With r2SCAN, we obtain for Au₂Pd₃Cr in Cmmm, no. 65 a states at the Fermi level per eV per atom of its element (Cr 3d) of 1.19, a states at the Fermi level per eV per atom of its element (Pd 4d) of 0.57 and a states at the Fermi level per eV per atom of its element (Au 5d) of 0.16. Calculations on ZnCuPd₂Ba₄ in P-6m2, no. 187 with r2SCAN+rVV10 yield an electrons per atom (filled shells, Ba 5p) of 6.0, a band centre from the Fermi level (filled shells, Ba 5p) of -14.19 eV, an electrons per atom (filled shells, Pd 4d) of 9.7, a band centre from the Fermi level (filled shells, Pd 4d) of -2.91 eV, an electrons per atom (filled shells, Cu 3d) of 9.8 and a band centre from the Fermi level (filled shells, Cu 3d) of -2.72 eV. Calculations on MgLiF₃ in R3c, no. 161 with r2SCAN yield an electron density of states mass of 0.62 m_e, an effective density of conduction states at 300 K of 1.2e+19 per cm³, a distance to the next conduction band of 4.36 eV, a hole mass of 7.5 m_e, a hole density of states mass of 10 m_e and an effective density of valence states at 300 K of 8e+20 per cm³. Calculations on C₁₈H₁₄FN₃O₂S₂ in P-1, no. 2 with r2SCAN+rVV10 yield an energy of formation of -0.11 eV/atom.